DFT results

| formula | symmetry | theory | calculated E_gap [eV] |
|---|---|---|---|
| MoOs6Si | P-6m2 | r2SCAN | 0.00 |